BiW3O9 [Cmcm] by DFT-r2SCAN → theoretical density 8.26 g/cc, formation energy ΔEcp relative to the most competing phases 50 meV per atom, energy of cohesion 6.07 eV atom⁻¹, total DOS at the Fermi energy 0.32 per eV per atom
Hf2FeCo3Si4 [P-4m2] by DFT-r2SCAN → magnetization M 0.00 μB per atom